According to DFT-r2SCAN, Pt3In (P6_3/mmc, hexagonal) has an EFG V_zz (In) of -0.39 ×10²¹ V/m², a (V_xx − V_yy)/V_zz at the In site of 0.00, an abs(C_Q) for In of 7.32 MHz and a highest nuclear quadrupole resonance frequency of indium of 1.22 MHz.